Simulation summary

## Bi2SSeTe, 2D form, isotropic in-plane strain of +0.75%
PBEsol results
remark: without LO-TO splitting
highest phonon wavenumber at q = 0 (without LO–TO splitting): 224 1/cm